Relaxed structures from a DFT study of these cases:
- a Se vacancy with added 2 H near the interface of amorphous Al2O3 on monolayer WSe2
- a Se vacancy near the interface of amorphous Al2O3 on monolayer WSe2

They can include metastable forms and reference structures, such as a clean host or a free molecule. Learned potentials proposed many of the starting structures, and made any amorphous part.

A periodic cell (Al64H10O100Se31W16, charge -2), relaxed in r2SCAN+rVV10:
221
Lattice="13.1978 0 0 0 11.4296 0 0 0 19.3007" pbc="T T T"
Se 9.337 9.256 1.542
Se 4.386 0.743 1.574
Se 10.953 0.719 1.596
Se 1.121 0.757 1.568
Se 7.669 0.764 1.558
Se 2.744 3.606 1.59
Se 6.046 3.582 1.601
Se 9.32 3.594 1.636
Se 1.073 6.446 1.626
Se 4.391 6.426 1.569
Se 7.706 6.408 1.593
Se 2.711 9.304 1.569
Se 6.034 9.301 1.555
Se 12.624 9.309 1.578
Se 12.637 3.633 1.677
Se 10.995 6.444 1.677
W 4.377 8.338 3.211
W 7.686 8.331 3.223
W 2.739 11.216 3.234
W 6.039 11.216 3.228
W 9.287 11.153 3.24
W 12.662 11.253 3.199
W 1.122 2.642 3.266
W 4.385 2.646 3.259
W 7.688 2.635 3.284
W 10.975 2.613 3.252
W 2.756 5.501 3.266
W 6.036 5.487 3.259
W 9.328 5.464 3.304
W 12.646 5.502 3.323
W 1.065 8.37 3.257
W 10.973 8.377 3.267
H 11.702 1.114 4.164
H 10.284 0.236 4.502
Se 1.077 0.73 4.907
Se 4.391 0.726 4.909
Se 7.69 0.706 4.924
Se 2.747 3.595 4.94
Se 6.028 3.587 4.937
Se 7.673 6.448 4.93
Se 1.107 6.469 4.94
Se 4.401 6.458 4.914
Se 2.746 9.304 4.89
Se 6.012 9.292 4.858
Se 9.305 9.282 4.91
Se 12.594 9.407 4.913
Se 9.368 3.503 4.974
Se 12.621 3.538 4.952
Se 10.976 6.471 4.953
H 1.286 7.399 7.014
H 1.645 11.004 6.975
H 9.436 6.219 7.333
H 7.371 8.654 7.644
O 12.248 0.636 7.658
O 6.876 9.471 7.822
O 9.617 10.374 7.778
O 1.407 10.552 7.801
O 1.295 2.338 7.923
O 9.35 5.481 7.943
O 1.206 7.621 7.968
Al 10.547 0.495 8.108
O 6.756 6.188 8.145
O 4.111 7.565 8.11
O 9.018 1.222 8.251
O 6.947 3.466 8.334
O 12.024 9.005 8.347
O 6.549 0.598 8.364
O 4.173 1.994 8.405
Al 12.867 2.224 8.428
O 11.501 3.229 8.386
O 11.947 6.002 8.4
Al 7.944 10.987 8.356
O 4.269 4.797 8.536
Al 5.226 8.989 8.472
Al 12.921 10.591 8.531
O 4.15 10.369 8.612
Al 5.253 3.361 8.688
Al 12.756 7.421 8.716
Al 10.789 4.76 8.838
Al 7.83 5.024 8.812
Al 5.247 6.361 8.882
Al 4.966 0.487 8.987
Al 2.611 7.375 9.02
Al 10.464 9.505 9.038
Al 2.499 2.07 9.071
Al 8.108 2.385 9.113
Al 2.356 10.337 9.342
O 9.178 3.757 9.55
O 11.264 11.081 9.651
O 5.824 8.074 9.817
O 2.209 5.904 9.885
O 9.648 8.272 9.881
O 2.595 0.532 10.011
O 0.619 10.141 10.003
O 8.239 10.549 10.105
O 13.051 1.78 10.219
Al 3.5 4.659 10.208
O 2.769 8.724 10.19
O 2.362 3.235 10.437
O 5.157 3.442 10.529
O 0.004 7.478 10.471
O 4.991 0.679 10.735
O 7.622 1.808 10.681
O 7.475 5.086 10.671
O 10.505 5.548 10.67
O 4.814 5.976 10.652
Al 11.852 0.757 11.133
Al 0.884 6.022 11.117
Al 8.388 9.013 11.102
Al 9.092 4.47 11.254
O 13.13 4.499 11.253
Al 10.559 7.3 11.281
Al 13.065 9.258 11.361
Al 8.435 0.333 11.453
Al 0.783 2.844 11.484
Al 5.617 7.683 11.484
O 10.13 0.958 11.647
Al 6.026 1.86 11.578
Al 5.914 4.785 11.598
Al 3.407 0.648 11.656
O 11.341 8.896 11.717
O 8.942 7.506 11.969
Al 2.871 8.724 11.979
O 6.758 8.964 12.014
O 10.319 3.51 12.16
Al 11.595 4.767 12.166
O 12.533 10.874 12.229
O 3.496 10.395 12.395
O 1.766 1.025 12.549
O 1.863 6.238 12.506
O 1.194 8.906 12.539
O 8.944 10.126 12.48
O 6.94 0.459 12.579
O 12.444 1.884 12.645
O 4.243 7.828 12.618
O 6.486 3.338 12.663
O 6.306 6.396 12.652
O 11.533 6.516 12.66
O 4.199 1.924 12.798
O 4.377 4.809 13.023
O 1.67 3.486 13.052
O 8.623 5.155 13.132
Al 10.694 10.026 13.075
Al 10.469 1.954 13.204
Al 7.969 6.787 13.153
Al 0.21 0.534 13.471
Al 7.227 9.701 13.591
O 8.616 2.238 13.744
Al 2.502 5.135 13.713
O 12.103 4.333 13.823
Al 4.855 6.514 13.799
Al 2.628 1.993 13.889
Al 5.098 3.259 13.919
O 10.687 0.106 14.045
Al 7.907 3.833 14.009
Al 3.826 10.41 14.13
Al 7.416 1.037 14.166
Al 11.67 7.098 14.297
O 7.759 8.075 14.342
Al 1.059 8.99 14.283
Al 0.358 3.572 14.362
O 10.832 8.718 14.384
O 5.456 9.992 14.618
O 0.377 10.573 14.694
O 0.843 1.895 14.849
O 3.421 6.238 14.826
O 2.76 9.133 14.842
O 7.811 10.885 14.789
O 3.228 0.493 14.864
O 6.035 1.844 14.938
O 3.553 3.235 14.945
O 6.418 4.352 14.874
O 0.078 7.672 14.941
O 10.859 2.358 14.955
O 1.296 4.912 15.045
Al 11.092 4.087 15.312
O 5.687 7.024 15.437
O 10.938 5.961 15.467
Al 10.535 0.697 15.727
O 9.19 4.188 15.791
Al 7.413 7.684 16.072
Al 10.438 8.987 16.135
O 12.66 3.64 16.237
O 8.795 1.24 16.321
Al 4.254 6.474 16.338
Al 5.646 10.179 16.402
O 12.153 0.575 16.504
O 9.276 7.744 16.525
Al 0.086 10.617 16.528
Al 8.116 10.941 16.542
Al 3.108 0.547 16.64
Al 6.468 4.728 16.581
Al 9.474 5.967 16.628
O 9.815 10.531 16.554
Al 5.963 1.794 16.711
Al 0.228 1.909 16.678
Al 3.481 3.496 16.706
Al 0.753 4.824 16.717
Al 2.907 8.998 16.669
O 7.603 6.027 16.828
Al 0.075 7.839 16.781
O 7.062 9.254 16.82
O 12.033 9.101 16.878
Al 8.826 2.847 16.968
O 4.69 4.83 16.987
O 1.222 9.21 16.99
O 3.955 10.417 16.959
O 6.475 0.181 17.082
O 1.411 0.509 17.055
O 4.215 1.903 17.155
O 7.028 3.142 17.261
O 1.851 3.541 17.29
O 0.365 6.312 17.45
O 3.624 7.644 17.366
O 10.186 2.799 18.045
O 10.172 5.366 18.093
H 11.732 2.26 18.337
H 10.341 3.736 18.324
O 12.729 2.116 18.396
H 10.466 5.943 18.807
H 13.062 2.782 19.027

A periodic cell (Al64H10O100Se31W16, charge -1, net moment 1 μB), relaxed in r2SCAN+rVV10:
221
Lattice="13.1978 0 0 0 11.4296 0 0 0 19.3007" pbc="T T T"
Se 4.464 6.575 1.55
Se 9.413 9.425 1.501
Se 12.713 9.435 1.518
Se 6.106 9.466 1.534
Se 1.156 0.888 1.582
Se 4.457 0.892 1.568
Se 7.779 0.893 1.555
Se 11.053 0.92 1.566
Se 2.809 3.73 1.592
Se 6.115 3.724 1.594
Se 9.368 3.767 1.588
Se 12.739 3.798 1.613
Se 1.17 6.599 1.591
Se 7.764 6.579 1.552
Se 11.069 6.582 1.59
Se 2.8 9.469 1.552
W 11.054 2.855 3.239
W 2.832 5.639 3.245
W 6.113 5.646 3.235
W 1.152 8.521 3.224
W 4.457 8.491 3.195
W 7.767 8.498 3.188
W 11.06 8.495 3.2
W 9.456 11.298 3.174
W 12.656 11.31 3.184
W 2.808 11.366 3.232
W 6.122 11.372 3.213
W 1.152 2.797 3.268
W 4.457 2.78 3.255
W 7.781 2.785 3.262
W 9.403 5.645 3.251
W 12.713 5.661 3.273
H 11.041 0.018 4.146
H 11.065 1.74 4.507
Se 6.104 9.453 4.836
Se 7.848 0.842 4.878
Se 1.075 0.855 4.875
Se 4.471 0.868 4.908
Se 2.812 3.734 4.93
Se 6.114 3.739 4.913
Se 9.414 3.738 4.934
Se 12.7 3.742 4.937
Se 1.18 6.618 4.893
Se 4.477 6.605 4.894
Se 7.755 6.622 4.893
Se 11.049 6.624 4.912
Se 9.418 9.441 4.86
Se 2.824 9.452 4.877
Se 12.675 9.471 4.895
H 1.284 7.414 7.026
H 1.62 11.035 7.016
H 9.407 6.225 7.386
O 12.21 0.596 7.662
H 7.337 8.543 7.742
O 6.85 9.381 7.838
O 9.585 10.317 7.792
O 1.375 10.526 7.802
O 1.27 2.281 7.924
O 9.326 5.448 7.944
O 1.192 7.597 7.984
Al 10.513 0.438 8.129
O 6.731 6.144 8.141
O 4.087 7.513 8.123
O 6.505 0.507 8.331
O 8.986 1.171 8.254
O 6.929 3.414 8.336
O 12.002 8.966 8.34
O 4.149 1.945 8.408
Al 12.84 2.183 8.438
O 11.492 3.21 8.367
O 11.918 5.981 8.379
Al 7.909 10.917 8.373
O 4.252 4.743 8.544
Al 5.196 8.938 8.499
Al 12.891 10.556 8.543
O 4.112 10.315 8.614
Al 5.236 3.306 8.706
Al 12.739 7.386 8.723
Al 10.774 4.733 8.838
Al 7.807 4.981 8.816
Al 5.226 6.31 8.895
Al 4.934 0.431 8.987
Al 2.591 7.329 9.041
Al 10.443 9.45 9.049
Al 2.474 2.022 9.077
Al 8.105 2.35 9.123
Al 2.327 10.288 9.351
O 9.167 3.721 9.549
O 11.239 11.031 9.659
O 5.8 8.017 9.836
O 2.182 5.853 9.889
O 9.62 8.218 9.887
O 2.568 0.484 10.017
O 0.594 10.088 10.005
O 8.209 10.496 10.118
O 13.022 1.735 10.222
Al 3.472 4.611 10.213
O 2.75 8.678 10.207
O 2.339 3.185 10.444
O 5.141 3.386 10.54
O 13.181 7.43 10.477
O 4.966 0.628 10.734
O 7.594 1.756 10.673
O 7.453 5.038 10.672
O 10.492 5.505 10.668
O 4.786 5.921 10.662
Al 11.826 0.713 11.144
Al 0.863 5.975 11.13
Al 8.368 8.963 11.118
Al 9.079 4.434 11.255
O 13.113 4.45 11.262
Al 10.543 7.253 11.288
Al 13.045 9.21 11.369
Al 8.409 0.285 11.459
Al 0.763 2.791 11.498
Al 5.598 7.638 11.506
Al 5.999 1.812 11.573
Al 5.889 4.74 11.602
Al 3.383 0.601 11.662
O 10.104 0.914 11.652
O 11.319 8.852 11.713
O 8.928 7.457 11.983
Al 2.852 8.672 11.996
O 6.741 8.916 12.032
O 10.297 3.464 12.161
Al 11.579 4.717 12.173
O 12.51 10.827 12.236
O 3.472 10.35 12.406
O 1.851 6.2 12.514
O 1.172 8.861 12.546
O 8.924 10.08 12.492
O 6.913 0.422 12.577
O 1.739 0.99 12.551
O 12.419 1.836 12.648
O 4.227 7.78 12.639
O 6.466 3.291 12.667
O 6.291 6.346 12.662
O 11.525 6.469 12.661
O 4.176 1.879 12.803
O 4.361 4.762 13.035
O 1.651 3.447 13.068
O 8.604 5.103 13.132
Al 10.678 9.983 13.075
Al 10.449 1.91 13.214
Al 7.955 6.738 13.167
Al 0.184 0.489 13.476
Al 7.212 9.644 13.611
Al 2.485 5.098 13.726
O 8.594 2.19 13.764
O 12.08 4.281 13.831
Al 4.847 6.462 13.818
Al 2.606 1.951 13.896
Al 5.068 3.212 13.928
O 10.669 0.063 14.048
Al 7.849 3.773 13.961
Al 3.808 10.367 14.14
Al 7.383 0.99 14.165
Al 11.664 7.054 14.296
Al 1.041 8.951 14.289
Al 0.342 3.538 14.377
O 7.743 8.023 14.36
O 10.826 8.674 14.382
O 5.437 9.943 14.631
O 0.356 10.53 14.704
O 3.414 6.189 14.846
O 7.787 10.846 14.798
O 3.202 0.45 14.87
O 6.009 1.801 14.943
O 0.812 1.852 14.857
O 6.405 4.31 14.878
O 2.739 9.091 14.852
O 10.841 2.309 14.971
O 3.528 3.193 14.96
O 0.07 7.628 14.95
O 1.269 4.888 15.056
Al 11.07 4.045 15.321
O 10.943 5.926 15.473
O 5.688 6.962 15.466
Al 10.506 0.643 15.731
O 9.209 4.158 15.84
Al 7.411 7.631 16.096
Al 10.422 8.939 16.128
O 12.652 3.594 16.248
O 8.793 1.19 16.357
Al 4.247 6.425 16.359
Al 5.627 10.135 16.414
O 12.117 0.514 16.522
O 9.266 7.697 16.526
Al 0.061 10.564 16.537
Al 3.083 0.508 16.645
Al 6.471 4.688 16.585
Al 9.489 5.923 16.65
O 9.793 10.476 16.551
Al 8.096 10.896 16.551
Al 0.168 1.843 16.661
Al 5.944 1.752 16.716
Al 3.475 3.467 16.723
Al 0.737 4.794 16.729
Al 2.888 8.953 16.675
Al 0.048 7.795 16.782
O 7.045 9.209 16.834
O 7.616 5.973 16.877
O 12.012 9.059 16.885
Al 8.819 2.804 16.976
O 4.696 4.786 17.005
O 1.202 9.159 17.009
O 3.932 10.375 16.97
O 6.456 0.139 17.092
O 1.381 0.474 17.063
O 4.194 1.862 17.165
O 7.017 3.094 17.264
O 1.87 3.582 17.343
O 3.592 7.593 17.378
O 0.24 6.256 17.474
O 10.151 2.803 18.096
O 10.284 5.408 18.122
H 11.708 2.273 18.345
H 10.326 3.754 18.32
H 11.142 5.806 18.306
O 12.704 2.098 18.396
H 13.078 2.788 18.97

A periodic cell (Al64H10O100Se31W16, charge -1, net moment 1 μB), relaxed in r2SCAN+rVV10:
221
Lattice="13.1978 0 0 0 11.4296 0 0 0 19.3007" pbc="T T T"
Se 1.09 0.927 1.536
Se 4.341 0.923 1.535
Se 7.621 0.948 1.506
Se 4.334 6.604 1.538
Se 12.59 9.444 1.522
Se 2.679 9.473 1.532
Se 5.997 9.486 1.518
Se 9.305 9.495 1.53
Se 10.959 0.902 1.559
Se 2.666 3.768 1.57
Se 5.969 3.784 1.552
Se 9.253 3.803 1.584
Se 12.553 3.787 1.643
Se 1.019 6.599 1.593
Se 7.659 6.62 1.556
Se 10.941 6.631 1.627
W 9.258 0.02 3.164
W 4.327 2.822 3.223
W 7.611 2.83 3.22
W 10.842 2.782 3.222
W 2.698 5.665 3.235
W 5.989 5.685 3.221
W 1.034 8.529 3.219
W 4.341 8.52 3.179
W 7.652 8.543 3.19
W 10.951 8.561 3.236
W 2.707 11.386 3.203
W 5.996 11.404 3.186
W 12.663 11.359 3.187
W 1.042 2.791 3.253
W 9.276 5.673 3.265
W 12.574 5.666 3.29
H 10.168 1.309 4.166
H 11.716 0.538 4.448
Se 5.98 9.491 4.827
Se 9.296 9.564 4.842
Se 1.056 0.884 4.883
Se 4.354 0.904 4.874
Se 7.642 0.917 4.88
Se 9.256 3.735 4.932
Se 12.521 3.676 4.912
Se 2.684 3.76 4.911
Se 5.97 3.78 4.892
Se 1.052 6.625 4.897
Se 4.349 6.637 4.878
Se 7.628 6.663 4.895
Se 10.922 6.656 4.929
Se 2.714 9.47 4.857
Se 12.594 9.512 4.892
H 1.311 7.408 7.028
H 1.663 11.006 7.019
H 9.451 6.211 7.385
O 12.246 0.585 7.669
H 7.373 8.531 7.718
O 6.887 9.368 7.823
O 9.625 10.302 7.8
O 1.412 10.512 7.811
O 1.307 2.267 7.927
O 9.364 5.436 7.946
O 1.23 7.586 7.988
Al 10.55 0.424 8.134
O 6.768 6.13 8.144
O 4.126 7.502 8.126
O 9.02 1.158 8.245
O 6.542 0.489 8.334
O 6.966 3.4 8.333
O 12.041 8.955 8.348
O 4.187 1.932 8.411
Al 12.877 2.172 8.443
O 11.529 3.198 8.377
O 11.955 5.971 8.382
Al 7.946 10.899 8.374
O 4.289 4.732 8.545
Al 5.236 8.927 8.497
O 4.149 10.302 8.617
Al 12.928 10.546 8.551
Al 5.272 3.295 8.705
Al 12.777 7.375 8.729
Al 10.811 4.722 8.841
Al 7.844 4.968 8.816
Al 5.264 6.299 8.896
Al 4.971 0.418 8.991
Al 2.63 7.317 9.043
Al 2.512 2.009 9.08
Al 8.141 2.336 9.119
Al 10.482 9.437 9.058
Al 2.365 10.276 9.359
O 9.202 3.707 9.549
O 11.275 11.021 9.666
O 5.84 8.01 9.837
O 2.219 5.841 9.89
O 9.656 8.205 9.891
O 2.606 0.472 10.022
O 0.631 10.08 10.013
O 8.245 10.482 10.12
O 13.06 1.723 10.227
Al 3.509 4.6 10.213
O 2.786 8.665 10.211
O 2.376 3.174 10.445
O 5.178 3.376 10.54
O 0.022 7.42 10.481
O 5.002 0.617 10.738
O 7.632 1.744 10.671
O 7.49 5.025 10.673
O 10.528 5.494 10.671
O 4.823 5.912 10.663
Al 0.901 5.965 11.132
Al 8.405 8.952 11.123
Al 11.863 0.704 11.15
Al 9.116 4.421 11.255
O 13.15 4.44 11.265
Al 10.578 7.242 11.292
Al 13.081 9.2 11.374
Al 8.446 0.273 11.461
Al 0.801 2.782 11.5
Al 5.636 7.63 11.507
Al 6.037 1.801 11.572
Al 5.925 4.731 11.602
Al 3.42 0.589 11.667
O 10.14 0.904 11.657
O 11.355 8.842 11.714
O 8.965 7.447 11.989
Al 2.888 8.658 12.001
O 6.779 8.907 12.037
O 10.333 3.453 12.164
Al 11.615 4.707 12.176
O 12.543 10.816 12.244
O 3.509 10.338 12.41
O 1.891 6.192 12.514
O 8.961 10.071 12.495
O 6.951 0.414 12.578
O 1.775 0.978 12.556
O 4.266 7.77 12.643
O 1.208 8.852 12.552
O 12.455 1.827 12.652
O 6.501 3.28 12.667
O 6.329 6.336 12.663
O 11.561 6.46 12.664
O 4.211 1.869 12.807
O 4.398 4.751 13.036
O 1.687 3.437 13.069
O 8.64 5.091 13.136
Al 10.717 9.976 13.078
Al 10.485 1.901 13.219
Al 7.992 6.727 13.172
Al 0.22 0.481 13.482
Al 7.25 9.634 13.616
Al 2.523 5.088 13.726
O 8.629 2.181 13.77
O 12.115 4.272 13.832
Al 4.886 6.451 13.82
Al 2.64 1.94 13.9
Al 5.102 3.2 13.929
Al 7.877 3.761 13.954
O 10.706 0.055 14.054
Al 3.846 10.358 14.144
Al 7.418 0.98 14.166
Al 11.702 7.047 14.299
Al 1.078 8.945 14.294
Al 0.377 3.529 14.378
O 7.781 8.013 14.364
O 10.864 8.667 14.384
O 5.474 9.934 14.636
O 0.393 10.524 14.711
O 3.452 6.179 14.846
O 7.825 10.839 14.802
O 3.238 0.44 14.876
O 0.849 1.845 14.862
O 6.044 1.792 14.944
O 6.441 4.301 14.879
O 2.776 9.082 14.856
O 10.877 2.302 14.975
O 3.563 3.184 14.96
O 0.108 7.621 14.954
O 1.306 4.88 15.055
Al 11.105 4.039 15.324
O 10.982 5.921 15.477
O 5.727 6.949 15.47
Al 10.545 0.636 15.736
O 9.255 4.152 15.858
Al 7.451 7.622 16.102
Al 10.46 8.931 16.131
O 12.686 3.59 16.249
O 8.835 1.184 16.369
Al 4.283 6.416 16.36
Al 5.665 10.126 16.418
O 12.156 0.513 16.531
O 9.305 7.689 16.531
Al 0.098 10.56 16.543
Al 6.507 4.682 16.586
O 9.831 10.468 16.553
Al 8.136 10.889 16.555
Al 3.12 0.5 16.65
Al 5.98 1.745 16.719
Al 0.21 1.844 16.674
Al 3.509 3.457 16.723
Al 0.772 4.786 16.727
Al 9.532 5.915 16.66
Al 2.925 8.946 16.68
Al 0.086 7.789 16.785
O 7.083 9.2 16.837
O 7.655 5.963 16.883
O 12.051 9.053 16.887
Al 8.855 2.799 16.988
O 4.729 4.777 17.006
O 1.24 9.154 17.014
O 3.97 10.367 16.975
O 6.494 0.132 17.094
O 1.418 0.47 17.074
O 4.23 1.854 17.167
O 7.051 3.088 17.267
O 1.898 3.561 17.335
O 3.629 7.584 17.379
O 0.281 6.249 17.475
O 10.173 2.804 18.126
O 10.333 5.409 18.133
H 11.725 2.276 18.347
H 10.353 3.755 18.343
H 11.197 5.798 18.306
O 12.723 2.108 18.403
H 13.081 2.803 18.981

A periodic cell (Al64H10O100Se31W16, charge -1, net moment 1 μB), relaxed in r2SCAN+rVV10:
221
Lattice="13.1978 0 0 0 11.4296 0 0 0 19.3007" pbc="T T T"
Se 4.495 0.943 1.53
Se 1.237 0.957 1.528
Se 7.777 0.956 1.505
Se 2.872 3.806 1.549
Se 4.513 6.622 1.533
Se 2.829 9.505 1.531
Se 6.147 9.491 1.508
Se 9.452 9.455 1.5
Se 12.738 9.525 1.545
Se 11.066 0.919 1.567
Se 6.176 3.779 1.57
Se 9.464 3.782 1.619
Se 12.768 3.841 1.614
Se 7.831 6.596 1.552
Se 11.11 6.643 1.619
Se 1.193 6.654 1.587
W 12.78 0.055 3.173
W 1.243 2.849 3.226
W 4.507 2.84 3.219
W 7.812 2.801 3.247
W 11.159 2.803 3.226
W 2.875 5.697 3.226
W 6.163 5.688 3.223
W 4.494 8.539 3.173
W 7.802 8.524 3.178
W 1.185 8.582 3.219
W 11.084 8.574 3.226
W 2.855 11.417 3.199
W 6.148 11.411 3.178
W 9.376 11.359 3.181
W 9.459 5.67 3.268
W 12.758 5.706 3.28
H 11.86 1.327 4.173
H 10.338 0.491 4.455
Se 6.135 9.494 4.814
Se 1.206 0.943 4.88
Se 4.51 0.921 4.868
Se 7.788 0.888 4.883
Se 9.502 3.696 4.919
Se 2.874 3.794 4.903
Se 6.158 3.782 4.894
Se 12.771 3.754 4.927
Se 7.798 6.649 4.895
Se 1.225 6.676 4.888
Se 4.521 6.657 4.875
Se 11.098 6.673 4.925
Se 2.865 9.506 4.857
Se 9.416 9.49 4.855
Se 12.709 9.61 4.867
H 1.269 7.412 7.029
H 1.619 10.999 7.015
H 9.386 6.202 7.377
O 12.193 0.581 7.664
H 7.314 8.522 7.743
O 6.829 9.361 7.838
O 9.565 10.301 7.798
O 1.362 10.507 7.806
O 1.252 2.268 7.93
O 9.306 5.431 7.944
O 1.174 7.583 7.99
Al 10.495 0.423 8.131
O 6.712 6.128 8.143
O 4.068 7.497 8.128
O 6.485 0.486 8.33
O 8.966 1.155 8.255
O 6.911 3.397 8.339
O 11.983 8.951 8.339
O 4.131 1.927 8.412
Al 12.821 2.169 8.441
O 11.473 3.195 8.368
O 11.9 5.965 8.383
Al 7.89 10.898 8.378
O 4.234 4.726 8.547
Al 5.176 8.921 8.504
Al 12.875 10.54 8.541
O 4.093 10.298 8.62
Al 5.217 3.289 8.71
Al 12.72 7.371 8.726
Al 10.755 4.718 8.839
Al 7.788 4.966 8.817
Al 5.207 6.293 8.898
Al 4.916 0.414 8.991
Al 2.572 7.313 9.046
Al 2.456 2.006 9.083
Al 8.089 2.336 9.126
Al 10.426 9.435 9.053
Al 2.308 10.272 9.358
O 9.149 3.707 9.552
O 11.22 11.017 9.662
O 5.781 8.001 9.841
O 2.161 5.837 9.893
O 9.604 8.205 9.893
O 2.548 0.468 10.023
O 0.573 10.074 10.006
O 8.188 10.48 10.123
O 13.002 1.722 10.226
Al 3.452 4.595 10.216
O 2.73 8.662 10.213
O 2.32 3.17 10.448
O 5.122 3.37 10.544
O 13.161 7.417 10.481
O 4.947 0.612 10.738
O 7.575 1.741 10.675
O 7.434 5.022 10.674
O 10.474 5.493 10.673
O 4.765 5.905 10.665
Al 11.807 0.699 11.147
Al 0.843 5.962 11.134
Al 8.351 8.949 11.124
Al 9.061 4.422 11.257
O 13.094 4.438 11.268
Al 10.525 7.24 11.294
Al 13.026 9.199 11.373
Al 8.391 0.27 11.464
Al 0.743 2.779 11.502
Al 5.58 7.625 11.511
Al 5.98 1.796 11.576
Al 5.869 4.726 11.603
Al 3.364 0.585 11.668
O 10.085 0.901 11.657
O 11.301 8.839 11.72
O 8.91 7.443 11.989
Al 2.832 8.654 12.003
O 6.723 8.902 12.038
O 10.278 3.451 12.164
Al 11.559 4.705 12.179
O 12.493 10.815 12.239
O 3.454 10.333 12.411
O 1.833 6.189 12.517
O 8.906 10.067 12.497
O 6.895 0.409 12.581
O 1.721 0.974 12.557
O 4.209 7.765 12.645
O 1.152 8.849 12.552
O 12.401 1.825 12.652
O 6.445 3.277 12.669
O 6.273 6.331 12.665
O 11.505 6.456 12.668
O 4.158 1.864 12.808
O 4.341 4.747 13.039
O 1.631 3.433 13.071
O 8.584 5.088 13.136
Al 10.659 9.97 13.082
Al 10.431 1.899 13.218
Al 7.936 6.724 13.172
Al 0.165 0.477 13.481
Al 7.192 9.629 13.618
Al 2.465 5.085 13.728
O 8.574 2.178 13.768
O 12.06 4.269 13.836
Al 4.829 6.446 13.823
Al 2.585 1.936 13.901
Al 5.046 3.196 13.931
Al 7.819 3.757 13.951
O 10.653 0.05 14.054
Al 3.79 10.353 14.144
Al 7.365 0.976 14.17
Al 11.647 7.042 14.303
Al 1.022 8.94 14.295
Al 0.321 3.524 14.38
O 7.725 8.008 14.365
O 10.807 8.662 14.389
O 5.419 9.929 14.636
O 0.337 10.519 14.711
O 3.396 6.174 14.849
O 7.77 10.833 14.803
O 3.184 0.435 14.875
O 0.795 1.84 14.863
O 5.99 1.788 14.945
O 6.386 4.297 14.88
O 2.721 9.078 14.857
O 10.823 2.298 14.975
O 3.508 3.178 14.963
O 0.053 7.617 14.957
O 1.25 4.874 15.059
Al 11.05 4.035 15.329
O 10.929 5.917 15.485
O 5.67 6.946 15.471
Al 10.491 0.633 15.737
O 9.201 4.15 15.86
Al 7.395 7.617 16.103
Al 10.405 8.927 16.136
O 12.632 3.583 16.253
O 8.776 1.179 16.361
Al 4.227 6.411 16.363
Al 5.61 10.122 16.418
O 12.101 0.508 16.532
O 9.248 7.685 16.534
Al 0.043 10.554 16.544
Al 3.066 0.494 16.649
Al 6.452 4.676 16.587
O 9.777 10.465 16.557
Al 8.08 10.884 16.555
Al 5.926 1.74 16.72
Al 0.157 1.838 16.672
Al 3.454 3.452 16.726
Al 0.717 4.781 16.732
Al 9.475 5.911 16.664
Al 2.87 8.94 16.68
Al 0.032 7.784 16.789
O 7.028 9.196 16.838
O 7.597 5.96 16.883
O 11.996 9.047 16.892
Al 8.8 2.793 16.984
O 4.675 4.771 17.008
O 1.185 9.149 17.015
O 3.916 10.361 16.975
O 6.439 0.127 17.096
O 1.365 0.463 17.072
O 4.176 1.848 17.169
O 6.997 3.082 17.266
O 1.844 3.556 17.341
O 3.574 7.58 17.382
O 0.233 6.245 17.481
O 10.126 2.791 18.111
O 10.263 5.406 18.143
H 10.301 3.74 18.338
H 11.115 5.809 18.34
O 12.684 2.098 18.407
H 11.687 2.263 18.352
H 13.048 2.802 18.971
